## ordered Cd$_{0.5}$Zn$_{0.5}$Cl$_2$ [P2/m]
rVV10 results
theoretical band gap: 3.27 eV

## Ca2NCl [R-3m], -1% uniaxial strain along [0001]
DFT-PBEsol results
mean transverse strain: 0.184 %